First-principles data

Hg₂SnGeAs₂P₂ [C2, #5] by vdW-DF-cx (remark: doubtful: it includes the strain energy of another functional's geometry) -> mixing enthalpy with respect to I4̄ Hg₂SnGeP₄ and I4̄ Hg₂SnGeAs₄ 5.012 meV atom⁻¹